- bare monoclinic-phase ZrO2 (-111) substrate, C atom (bonded to 2 O and C, and to O of the surface) of intact adsorbed acetic acid, coverage 0.75 per nm²: r2SCAN+rVV10 (remark: at best metastable, as a reacted form is lower) minimum C–O bond length 1.34 Å, C-O bond length (max) 1.49 Å, d(C–C) 1.51 Å, C–O bond length to the surface 1.43 Å, height z (z = 0 at the top heavy atom of the adsorbate-free surface) 0.9 Å